Calculations on a Ga–N defect pair (Ga(Hf)–N(O)) in ordered Hf₀.₅Zr₀.₅O₂ (space group Pc) (ferroelectric orthorhombic phase with alternating (001) planes of Hf and Zr, q = +1, S = 1/2, at the O site neighboring 2 Hf and 1 Zr at 2.11 Å on average, near-C1 symmetry) with HSE06 yield a net spin on all the Ga atoms of -0.01 electrons, a net spin on all the Hf atoms of 0.01 electrons, a net spin on all the N atoms of 0.80 electrons, a net spin on all the O atoms of 0.20 electrons and a net spin on all the Zr atoms of 0.00 electrons. With HSE06, we obtain for a N–vacancy defect pair (N(O)–Va(In)) in InGaZnO₄ (space group P2/m) (Ga and Zn ordered in rows, charge +1, spin 1/2, on the In site with 6 O at a mean 2.19 Å and the O site with 1 Ga and 3 In at a mean 2.15 Å, about C1 symmetry) a net spin on all the Ga atoms of 0.00 electrons, a net spin on all the In atoms of 0.02 electrons, a net spin on all the N atoms of 0.71 electrons, a net spin on all the O atoms of 0.27 electrons and a net spin on all the Zn atoms of 0.00 electrons.